PET-MAD-S 1.6 (machine-learned potential) gives Zr3HfN4 (P4/mmm, No. 123) (remark: without LO-TO splitting) a maximum zone-center phonon frequency (no LO-TO splitting) of 488 1/cm.
PBE predicts that Ti3ZrSr4O12 (Pmmm, No. 47) (P = 6 GPa) has a computed energy band gap of 2.09 eV.